## triclinic Mn$_{3}$TiO$_{6}$ (P1)
r²SCAN+U results
shear modulus: 63.3 GPa
Young's modulus: 165 GPa
Poisson ratio: 0.30
density: 4.69 g/cm³
hydrostatic bulk modulus: 130 GPa
universal anisotropy index: 1.0

## rhombohedral ZnAlAsSe (R3m)
r²SCAN results
gap slope with pressure: 67.1 meV/GPa
theoretical gap slope with log volume: -4.69 eV
theoretical least direct gap slope with log volume: -4.69 eV
hydrostatic bulk modulus: 69.9 GPa

## tetragonal HfCoGa$_{5}$ (P4/mmm)
r²SCAN results
absorption of a small sphere in water (400 to 700 nm): 11 μm²/μm³
absorption of a small sphere in water (700 to 1350 nm): 5.6 μm²/μm³

## tetragonal SrLa$_{4}$Pd$_{4}$ (I4/m)
r²SCAN results
states at the Fermi level: 0.62 per eV per atom

## hexagonal VAt$_{3}$ (P6$_{3}$/mcm)
r²SCAN+rVV10 results
magnetisation: 0.16 T
spin polarisation at Fermi level: 99 %

## monoclinic La$_{8}$Co$_{2}$S (C2/m)
r²SCAN results
nearest neighbours (La–Co): 2.75 Å
nearest neighbours (La–S): 2.87 Å

## tetragonal MgPd$_{2}$Al (P4/mmm)
r²SCAN results
absorption of a small sphere in water (400 to 700 nm): 37 μm²/μm³
absorption of a small sphere in water (700 to 1350 nm): 1.7 μm²/μm³

## triclinic C$_{12}$H$_{12}$CdCl$_{2}$N$_{2}$O$_{2}$ (P$\bar{1}$)
r²SCAN+rVV10 results
elastic constant (C44): 29.4 GPa
elastic constant (C55): 14.7 GPa
elastic constant (C66): 9.3 GPa
elastic constant (C14): 0.2 GPa
elastic constant (C15): -1.7 GPa
elastic constant (C16): -0.9 GPa

## orthorhombic ZrTa$_{5}$ (Cmmm)
r²SCAN results
mean Bader charge (Zr): 0.91 e
mean Bader charge (Ta): -0.18 e

## monoclinic Hg$_{3}$SnTe$_{2}$Cl$_{6}$ (C2/m)
HSE results
theoretical least direct gap: 2.92 eV
theoretical band gap with spin-orbit coupling: 2.66 eV
theoretical least direct gap with spin-orbit coupling: 2.83 eV

## Mg5CoO6 (C2/m)
r²SCAN+U shifted to the HSE06 gap results
refractive index at long wavelengths: 1.75
electronic permittivity: 3.06
refractive index at 589 nm: 1.77
birefringence at long wavelengths: 0.003
birefringence at 589 nm: 0.003
Abbe number: 56

## Au4GaGe (P2/m)
r²SCAN results
shear modulus: 17.7 GPa
Young's modulus: 50.1 GPa
Poisson ratio: 0.42
density: 14.3 g/cm³
hydrostatic bulk modulus: 88.4 GPa
universal anisotropy index: 2.7

## cubic YAg$_{3}$Pd$_{4}$O$_{12}$ (Im$\bar{3}$)
r²SCAN results
interband ε2 (0.5 eV): 22
interband ε2 (0.75 eV): 6.4
interband ε2 (1 eV): 4.7
interband ε2 (1.25 eV): 7.4
interband ε2 (1.5 eV): 10
interband ε2 (2 eV): 13

## tetragonal Zr$_{10}$CrSb$_{5}$ (I422), 121Sb Mössbauer effect
r²SCAN results
mean isomer shift against InSb: 2.29 mm/s

## monoclinic GdCo$_{3}$O$_{6}$ (C2/m)
r²SCAN+U results
hole mass (at 2° from a): 2.9 m_e
hole mass (along b): 2.9 m_e
hole mass (at 2° from the normal to the ab plane): 2.9 m_e

## rhombohedral Ba$_{3}$NdInS$_{6}$ (R$\bar{3}$c)
HSE results
remark: 4f levels left out
theoretical band gap: 3.36 eV